Calculated properties

[r2SCAN+D3] non-crystalline S-As-Si-Ge (29 at.% As, 13 at.% Si and 5 at.% Ge, balance S) (remark: a learned potential made the glass): ΔE_f = -0.287 eV atom⁻¹
[r2SCAN+rVV10] non-crystalline (Hf0.64Si0.22Zr0.14)O2 (remark: a learned potential made the glass): k_min(300 K) in the Cahill-Pohl model = 0.91 W/m·K, Cahill–Pohl κ_min in the high-temperature limit = 1.0 W/m·K, compressional wave velocity = 4.85 km/s, transverse elastic wave velocity = 2.49 km/s